Compound & Space group & Case & Theory & Remark & Result \\
\hline
ZB GaAs & - & defect pair of substitutional tin on the gallium site and substitutional boron on the gallium site, charge +1, atom: As with 1 B at 2.17 Å, 2 Ga at 2.51 Å and 1 Sn at 2.63 Å, 2.2 Å from the defect & r2SCAN ΔSCF & such values missed their lab check; one k-point can split like atoms by about 0.3 eV & core-level As 3d binding-energy shift (relative to the perfect crystal) 0.68 eV; initial-state part of the As 3d shift (relative to the perfect crystal) 0.75 eV; final-state (screening) part of the As 3d shift (relative to the perfect crystal) -0.07 eV \\
zinc-blende AlAs & #216 & substitutional titanium on the aluminum site, charge +1, atom: As with 1 Ti at 2.47 Å and 3 Al at 2.49 to 2.50 Å, 2.5 Å from the defect & HSE06 ΔSCF on r2SCAN geometries & such values missed their lab check; one k-point can split like atoms by about 0.3 eV & core-level As 3d binding-energy shift (relative to the perfect crystal) 0.39 eV \\
rutile GeO$_{2}$ & - & defect pair of substitutional silicon on the germanium site and substitutional arsenic on the germanium site, charge -1, atom: As with 6 O at 2.02 to 2.05 Å, part of the defect & HSE06 ΔSCF on r2SCAN geometries & such values missed their lab check & core-level As 3d binding-energy shift (relative to As on Ge's site at charge +1) -2.77 eV \\
Al$_{2}$O$_{3}$-covered, arsenic-terminated GaAs(001) & - & As atom (bonded to 2 Ga at 2.43 to 2.48 Å and 1 Al at 2.65 Å; 0.0 Å from the defect's centre; 0.5 Å into the GaAs from the interface) at an As dangling bond (backed by two Ga) (charge -1; 0.5 Å into the GaAs from the interface) in a stack & PBEsol ΔSCF on HSE06 geometries & atoms' shifts narrowly missed their lab check; one small model of the interface & core-level As 3d binding-energy shift (relative to the mean line inside the GaAs without the defect) -0.83 eV; initial-state part of the As 3d shift (relative to the mean line inside the GaAs without the defect) -0.78 eV; final-state (screening) part of the As 3d shift (relative to the mean line inside the GaAs without the defect) -0.05 eV \\
Al2O3 on In0.5Ga0.5As(110) & - & As atom (bonded to 1 Si at 2.42 Å, 1 Ga at 2.48 Å and 1 In at 2.67 Å; bonded to the added Si; 0.5 Å into the In0.5Ga0.5As from the interface) at a Ga dangling bond (backed by three As) with Si in place of the Ga (charge +1; spin moment 1 μB; 1.0 Å into the In0.5Ga0.5As from the interface) in a stack & HSE06 ΔSCF & atoms' shifts narrowly missed their lab check; one small model of the interface; the alloy is an ordered stand-in; the mean of any spin-split line & core-level As 3d binding-energy shift (relative to the mean line inside the In0.5Ga0.5As without the defect) 0.38 eV \\
4H-SiC & - & defect pair of substitutional arsenic on the silicon site and substitutional aluminum on the silicon site, 4H polytype, charge 0, on the Si site with 4 C at 1.89 to 1.90 Å and the Si site with 4 C at 1.88 to 1.89 Å, atom: As with 4 C at 1.89 to 1.93 Å, part of the defect & PBEsol ΔSCF on r2SCAN geometries & such values missed their lab check & core-level As 3d binding-energy shift (relative to As on Si's site at charge +1) -0.47 eV \\